Computed values

NiZrSi in F-43m by r2SCAN → D_calc 6.08 g cm⁻³, signed distance to the hull of all other phases (positive above) 60 meV per atom, crystal binding energy relative to isolated atoms 5.88 eV/atom
Al2Fe3B2 in Cmmm by r2SCAN → B_0 173 GPa
BiAlAgY4Ca in P4/mbm by r2SCAN → shear modulus 29 GPa, E 74 GPa
MoTe in P63/m, (21-30) surface plane by LDA → work function 5.03 eV
Ti2NaO3 in P-3m1, (01-11) surface plane by r2SCAN → surface energy per unit area 1.08 J m-2
Th2Ba2SbAs3 in R-3m by HSE06 → calculated band gap 0.44 eV
Ti7CdC6H2 in R-3m by LDA → magnetic moment per atom 0.00 μB/atom
ZnAg2GeSe2S2 in C2 by r2SCAN → V/N 23.1 Å3/atom
BiLu2O2 in I4/mmm by r2SCAN+rVV10 → magnetic moment per atom 0.00 μB/atom
GeOsSe in Pmn21 by r2SCAN+rVV10 → shear modulus 114 GPa, E 275 GPa
Mg2Cd2TeS3 in Pmn21 by r2SCAN+rVV10 → shear modulus 16 GPa, E 44 GPa
Nb2BaCO3 in I4/mmm by r2SCAN → formation energy from the elements -2.21 eV/atom